DFT results

Crystal, System, Method, Remark, Shift in adsorption energy vs. the clean surface (positive if weaker) [eV]
NO adsorbed on the (111) face of iridium already covered with 1.9 cyclopentadienyl ligands per square nanometer, periodic surface cell of 1.61 square nanometres, r2SCAN+rVV10//rev-vdW-DF2, the same calculation in rev-vdW-DF2 missed its lab check on clean surfaces; the layer has a lower arrangement that the search missed; the clean surface's cell may differ in width, -0.06
CH3OH adsorbate on Ru(10-15) with a preadsorbed Me-amd density of 2.4 nm⁻², "1.69 nm² cell, Me-amd: N,N'-dimethylacetamidinate", r2SCAN+rVV10//rev-vdW-DF2, the same calculation in rev-vdW-DF2 missed its lab check on clean surfaces; the clean surface's cell may differ in width, 0.36
adsorbed SiH2I2 on the mixed Ru/Si-terminated (110) surface of CsCl-type RuSi with a precoverage of 7.2 Cl atoms per nm², periodic surface cell of 0.97 square nanometres, r2SCAN+rVV10//rev-vdW-DF2, "the same calculation in rev-vdW-DF2 missed its lab check on clean surfaces; the layer rearranges into a higher form than its reference, and a lower one may exist; an adsorbed state may be short-lived; it may split as it lands; it binds differently on the clean surface", 1.26
"SiHCl2 adsorbed on a MnP-type RhSi(011) slab (axes b < a < c), Si-terminated and precovered with 12.6 Si per nm²", periodic surface cell of 1.58 square nanometres, rev-vdW-DF2, this method missed its lab check on clean surfaces; an adsorbed state may be short-lived; the search may have missed a lower arrangement of the layer, 0.63
Ni(CH2CHCH2)Cp adsorbed on Ni-terminated δ-Ni2Si(100) (axes b < a < c) precovered with 2.9 N(CH3)2 per nm², 1.05 nm² cell, optB88-vdW//rev-vdW-DF2, the same calculation in rev-vdW-DF2 missed its lab check on clean surfaces; it binds differently on the clean surface, 1.90
Mo(CH2CHCH2)Cp(CO)2 adsorbed on Mo(321) precovered with 1.8 CH2CHCH2 per nm², periodic surface cell of 1.67 square nanometres, r2SCAN+rVV10//rev-vdW-DF2, "the same calculation in rev-vdW-DF2 missed its lab check on clean surfaces; the layer rearranges into a higher form than its reference, and a lower one may exist; an adsorbate's ring lies on the surface, and has nearly left its metal; an adsorbed state may be short-lived; the search may have missed a lower arrangement of the layer", 0.50
AlH(CH3) on Al/Sc-terminated Al3Sc(111) in the presence of preadsorbed iodine (5.2 × 10¹⁴ atoms/cm²), periodic surface cell of 1.16 square nanometres, RPBE//rev-vdW-DF2, the same calculation in rev-vdW-DF2 missed its lab check on clean surfaces; an adsorbed state may be short-lived, 0.50
MoO2Cl2 on Si-terminated Mo3Si(110) with 3.7 preadsorbed N(CH3)2 per nm², periodic surface cell of 1.35 square nanometres, optB88-vdW//rev-vdW-DF2, "the same calculation in rev-vdW-DF2 missed its lab check on clean surfaces; the layer rearranges into a higher form than its reference, and a lower one may exist; it may split as it lands; the search may have missed a lower arrangement of the layer", 0.42
Al(CH3CH(CH2)CH3)3 adsorbed on Al/Ni-terminated NiAl(110) precovered with 6.1 Cl per nm², periodic surface cell of 1.64 square nanometres, r2SCAN+rVV10//rev-vdW-DF2, "the same calculation in rev-vdW-DF2 missed its lab check on clean surfaces; the layer rearranges into a higher form than its reference, and a lower one may exist; an adsorbed state may be short-lived; it may split as it lands; the search may have missed a lower arrangement of the layer; it binds differently on the clean surface", 0.38
H2 on Al/Rh-terminated RhAl(110) in the presence of preadsorbed iodine (4.9 × 10¹⁴ atoms/cm²), periodic surface cell of 1.01 square nanometres, r2SCAN+rVV10//rev-vdW-DF2, the same calculation in rev-vdW-DF2 missed its lab check on clean surfaces; it may split as it lands, 0.44
Mo((CH3)3CN)2(N(CH3)2)2 adsorbed on Si-terminated tetragonal MoSi2(112) precovered with 2.4 N(CH3)2 per nm², periodic surface cell of 1.65 square nanometres, optB88-vdW//rev-vdW-DF2, the same calculation in rev-vdW-DF2 missed its lab check on clean surfaces; it binds differently on the clean surface, 0.78
IrCl(CO)3 on Al/Ir-terminated IrAl(110) in the presence of preadsorbed chlorine (5.9 × 10¹⁴ atoms/cm²), periodic surface cell of 1.02 square nanometres, RPBE//rev-vdW-DF2, "the same calculation in rev-vdW-DF2 missed its lab check on clean surfaces; the layer rearranges into a higher form than its reference, and a lower one may exist; an adsorbed state may be short-lived; it may split as it lands", 1.48
Al(CH3CH(CH2)CH3)3 adsorbed on Al-terminated RuAl(100) precovered with 1.2 dmbd per nm², "1.61 nm² cell, dmbd: 2,3-dimethylbutadiene", RPBE//rev-vdW-DF2, the same calculation in rev-vdW-DF2 missed its lab check on clean surfaces; it binds differently on the clean surface, 0.53
"AlI3/θ-CuAl2(001) (Al termination, Cl precoverage 8.2 nm⁻²)", periodic surface cell of 1.46 square nanometres, r2SCAN+rVV10//rev-vdW-DF2, "the same calculation in rev-vdW-DF2 missed its lab check on clean surfaces; the surface itself rearranges; the layer rearranges into a higher form than its reference, and a lower one may exist; an adsorbed state may be short-lived; it binds differently on the clean surface", 1.16
Si2H6* on Si-terminated C54-TiSi2(111) with 10.3 preadsorbed CH3* per nm², periodic surface cell of 1.36 square nanometres, r2SCAN+rVV10//rev-vdW-DF2, the same calculation in rev-vdW-DF2 missed its lab check on clean surfaces; the surface itself rearranges; the layer rearranges into a lower form than its reference; an adsorbed state may be short-lived; the layer has a lower arrangement that the search missed; may include a further rebuilding of the surface; it binds differently on the clean surface, 0.30
N2 on Rh(111) precovered with C5HF6O2 (hfac) at 1.3 per nm², "1.57 nm² cell, hfac: hexafluoroacetylacetonate", rev-vdW-DF2, this method missed its lab check on clean surfaces; the clean surface's cell may differ in width, -0.06
H2 adsorbed on Ni/Si-terminated NiSi(111) precovered with 1.9 ethylcyclopentadienyl groups per square nanometre, periodic surface cell of 1.54 square nanometres, r2SCAN+rVV10//rev-vdW-DF2, the same calculation in rev-vdW-DF2 missed its lab check on clean surfaces; the clean surface's cell may differ in width, -0.02
SiI3OCH3 adsorbed on Si-terminated NbSi2(10-12) precovered with 11.7 O per nm², 1.53 nm² cell, r2SCAN+rVV10//rev-vdW-DF2, the same calculation in rev-vdW-DF2 missed its lab check on clean surfaces; the surface itself rearranges; the layer has a lower arrangement that the search missed; may include a further rebuilding of the surface; it binds differently on the clean surface, -0.04